r²SCAN+rVV10 gives MnPdSn [F-43m] a formation enthalpy of -0.4 eV per atom. r²SCAN+U gives Mn$_3$Fe$_2$SiO$_8$ [R3m] a formation enthalpy of -2.1 eV per atom. hybrid DFT (HSE06) gives double perovskite Ba2CdWO6 [Fm-3m] a formation enthalpy of -2.4 eV per atom. DFT (r2SCAN) predicts that ZnBe2N2 [R3m] has a formation enthalpy of -0.8 eV per atom. DFT (PBE) gives C15 HfZn$_2$ [Fd$\bar{3}$m] a formation enthalpy of -0.2 eV per atom. DFT (r2SCAN) gives MnNi$_2$Be$_2$ [P4mm] a formation enthalpy of -0.3 eV per atom. hybrid DFT (HSE06) predicts that Hg$_2$SiO$_4$ [Fddd] has a formation enthalpy of -1.4 eV per atom. DFT (PBE) predicts that Cs$_2$RbGdI$_6$ [R3] has a formation enthalpy of -1.5 eV per atom. r²SCAN+U gives LiV$_4$O$_8$ [I$\bar{4}$m2] a formation enthalpy of -2.4 eV per atom. r²SCAN+rVV10 gives Ga2I3 [P21/c] a formation enthalpy of -0.4 eV per atom. In experiments on PbO (phase not stated), the formation enthalpy is -52.1 kcal/mol, or -1.13 eV/atom (298 K). r²SCAN+rVV10 gives PbO [P$\bar{4}$2$_1$m] a formation enthalpy of -1.2 eV per atom. DFT (PBE) predicts that Mg2BiI [I-42d] has a formation enthalpy of -0.4 eV per atom.